Computed values

- unsupported 8-cation-layer ZrO₂ (010) slab cleaved from the monoclinic P21/c phase, clean surface: one-shot HSE06 on r2SCAN+rVV10 orbitals and geometries (remark: not checked against measurements; the k-mesh can miss a band edge) electron affinity (from the bulk band edge, mean of both faces) 3.50 eV
- a free-standing (100) film of 6 cation layers cut from non-polar orthorhombic (Pbcn) HfO2, indexed on a 4.9 × 5.7 × 5.2 Å cell, at +1.5% biaxial strain, bare: HSE06 on r2SCAN+rVV10 geometries (remark: not checked against measurements; the k-mesh can miss a band edge) electron affinity (from the bulk band edge, mean of both faces) 2.62 eV
- unsupported 5-cation-layer Hf₀.₅Zr₀.₅O₂ (1̄11) slab cleaved from the monoclinic P21/c phase, alternating planes of hafnium and zirconium, uptake of 5 H₂O per 44 Å² cell on each face: r2SCAN+rVV10 (remark: not checked against measurements; some molecules are loosely bound and turn easily; sensitive to the arrangement of H; the k-mesh can miss a band edge) electron affinity (from the bulk band edge, face with the higher vacuum level) 1.66 eV, electron affinity (from the bulk band edge, face with the lower vacuum level) 1.58 eV